First-principles data

[HSE06 hybrid DFT] BaCaSnBi (space group Pmmm): E_form = -0.67 eV/atom
[GGA-PBEsol] Cs₃K₂LiSb₂ (space group R3̄m, No. 166) (remark: doubtful): εs = 15.1